Computed values

- acid hydrolysis of the Si–O bond in the SiO2 cluster model Si(OH)3-OSi(OH)3 by aqueous H3O⁺, associative attack at 1 molar etchant, with 3 more water molecules included explicitly: ωB97M-V/SMD//B3LYP-D4 (remark: this method missed its lab check; probably too high, as the hydronium must stay beside the bond) Gibbs energy barrier at 25 °C (largest rise from the reactants or any minimum reached first) 86.7 kJ/mol, log10 of the Eyring rate per bond in s⁻¹ (25 °C, 1 mol/L of etchant) -2.4, log10 of the second-order Eyring rate constant per bond in L mol⁻¹ s⁻¹ (25 °C, dilute limit) -2.4
- the aqueous cleavage of the Si-C bond of Si(CH3)2(OH)-CH3 (a cluster model of a low-k organosilicate) by acid hydrolysis with H3O⁺, 3 further explicit waters, etchant at 1 mol/L, an alternative to the lowest path found, direct path with no adduct: r²SCAN-D4/SMD//B3LYP-D4 (remark: this method missed its lab check; probably too high, as the hydronium must stay beside the bond) Gibbs energy barrier at 25 °C (largest rise from the reactants or any minimum reached first) 148.9 kJ/mol